DFT results

## Ba$_2$In$_2$O$_5$ (barium indium oxide) (space group Ima2), neutral vacant O site (site 1 of 3), supercell size: 36 atoms, reference: pure elements
DFT (LDA) results
remark: doubtful: it includes the strain energy of another functional's geometry
formation energy: 3.86 eV

## NaSb (sodium antimonide) (space group P2$_1$/c), neutral Na-on-Sb antisite (site 2 of 2), Sb-rich case, periodic cell with 32 atoms
r²SCAN+D4 results
remark: doubtful: it includes the strain energy of another functional's geometry
formation energy: 1.52 eV

## RbLaRu$_2$O$_6$ (rubidium lanthanum ruthenium oxide) (space group P4/mmm), neutral vacant O site (site 3 of 3), supercell size: 30 atoms, reference: pure elements
DFT (r2SCAN) results
remark: doubtful: it includes the strain energy of another functional's geometry
formation energy: 4.27 eV

## Be4HfTi3Si4 (space group P2/m), neutral Ti vacancy (site 3 of 3), 24-atom cell, from the pure elements
MACE-MPA-0 (machine-learned potential) results
formation energy: 2.97 eV

## CsCl-type TiZn, neutral vacant Ti site, Zn-rich case, periodic cell with 32 atoms
DFT (PBE) results
remark: doubtful
formation energy: 1.41 eV

## RuTe$_2$ (ruthenium telluride) (space group Pa$\bar{3}$), neutral O interstitial, Te-rich case, periodic cell with 24 atoms
DFT (r2SCAN) results
formation energy: 0.66 eV

## ordered Ga$_{0.5}$Al$_{0.5}$N (space group P3m1), neutral vacant N site (next to 3 Al and 1 Ga), supercell size: 36 atoms, reference: pure elements
DFT (PBE) results
formation energy: 5.18 eV

## InGaSSe (space group P$\bar{6}$m2), neutral vacant S site, supercell size: 32 atoms, reference: pure elements
r²SCAN+D3(BJ) results
formation energy: 2.63 eV

## ordered Si$_{0.5}$Ge$_{0.25}$Sn$_{0.25}$ (space group P$\bar{4}$m2), neutral Ge-on-Si antisite, supercell size: 32 atoms, reference: pure elements
DFT (PBEsol) results
formation energy: -0.13 eV

## K$_3$TaO$_8$ (potassium tantalum oxide) (space group I$\bar{4}$2m), neutral vacant O site (5-fold site), supercell size: 24 atoms, reference: pure elements
DFT (r2SCAN) results
formation energy: -0.09 eV

## SiC$_4$ (space group R3m), neutral vacant C site (site 1 of 8), Si-rich case, periodic cell with 40 atoms
PET-OMat-S (machine-learned potential) results
formation energy: 3.99 eV

## C15 KBi$_2$, neutral native Bi interstitial, Bi-rich case, periodic cell with 24 atoms
MACE-MPA-0 (machine-learned potential) results
formation energy: 0.95 eV

## ordered MoSe$_{1.5}$Te$_{0.5}$ (space group P3m1), neutral vacant Se site (site 3 of 3), -1.5% biaxial (0001) strain, 24-atom supercell, elemental reference states
PBE+D3(BJ) results
formation energy: 3.07 eV

## ordered W$_{0.5}$Mo$_{0.5}$Se$_2$ (space group C2/m), neutral Mo-on-W antisite, supercell size: 24 atoms, reference: pure elements
r²SCAN+rVV10 results
formation energy: -0.43 eV

## CsKBrI (space group Pmm2), neutral vacant Br site, 32-atom supercell, +1% in-plane biaxial strain, (100)-oriented in the ordered crystal's frame, pure-element reservoirs
PBEsol+D3(BJ) results
formation energy: 5.07 eV

## GeBi2Se2Te2, neutral Bi vacancy (next to 3 Se and 3 Te) in a sheet, 28-atom cell, from the pure elements
MACE-MPA-0 (machine-learned potential) results
formation energy: 1.06 eV

## ZrPtSi2 (space group Pmma), neutral Zr-on-Pt antisite, 32-atom cell, from the pure elements
DFT (PBE) results
remark: doubtful: it includes the strain energy of another functional's geometry
formation energy: 1.06 eV

## Pt (space group Fm-3m), neutral Pt vacancy, 27-atom cell, from the pure elements
GFN1-xTB (tight binding) results
formation energy: -0.33 eV
experiment: Pt (Fm-3m): vacancy formation energy = 1.3 eV (approximate value)

## Y$_2$Pd$_2$Pb intermetallic (space group P4/mbm), neutral native Pd interstitial, supercell size: 30 atoms, reference: pure elements
DFT (PBEsol) results
formation energy: 0.63 eV

## GeSiO4 (space group Cmmm), neutral Ge vacancy, 24-atom cell, from the pure elements
DFT (r2SCAN) results
formation energy: 11.61 eV

## BeTiNi$_2$ intermetallic (space group P4/mmm), neutral Be-on-Ni antisite, supercell size: 32 atoms, reference: pure elements
PET-OMat-S (machine-learned potential) results
formation energy: 0.70 eV

## C40 CrSi2 (space group P6222), neutral Si vacancy, 27-atom cell, Si-rich
DFT (PBE) results
formation energy: 1.65 eV

## HfNb3Al2C2 (space group P3m1), neutral Al vacancy (next to 6 Al and 6 Nb), 32-atom cell, from the pure elements
DFT (PBE) results
formation energy: 3.04 eV

## Sn$_2$S$_2$SeTe (space group P3m1), neutral S-on-Sn antisite (next to 3 Se and 3 Te), 24-atom supercell, -0.75% in-plane biaxial strain, (0001)-oriented in the ordered crystal's frame, pure-element reservoirs
PBE+D3(BJ) results
formation energy: 1.22 eV